Computed values

WSi3O8 (Immm, orthorhombic)
functional: PBEsol
calculated bandgap: 0.00 eV

CoSeBr (Pmmn, orthorhombic)
functional: r2SCAN+rVV10
E_form: -0.51 eV atom⁻¹

CrMoPt2Pd2 (Pmm2, orthorhombic)
functional: MACE-MPA-0 (machine-learned potential)
θ_D from the mean sound velocity: 345.7 K

SrMgC4 (C2/m, monoclinic)
functional: r2SCAN+D4
remark: doubtful: it includes the strain energy of another functional's geometry
E_form: 0.03 eV atom⁻¹

YZrHCl (R3m, rhombohedral)
functional: PET-MAD-S 1.6 (machine-learned potential)
Hill shear modulus: 36.86 GPa
Hill-averaged Young's modulus: 93.13 GPa
C11: 111.3 GPa
C12: 52.63 GPa
C13: 24.84 GPa
C33: 164.6 GPa

ilmenite-type MgGeO3 (R-3, rhombohedral)
functional: WC
remark: doubtful: it includes the strain energy of another functional's geometry
E_form: -2.16 eV atom⁻¹
expt.: MgGeO3 (phase not stated): formation enthalpy = -1208.3 kJ/mol (298 K)

Ti2TaSi2 (100) (P4/mbm, tetragonal), 10.0 Å thick film
functional: MS1
DOS within ~0.2 eV of E_F: 0.798 states/eV per atom

BeZn4Se3Te2 (100) (Imm2, orthorhombic), 4.0 Å thick film
functional: MS-PBEl
electron affinity (EA): 3.00 eV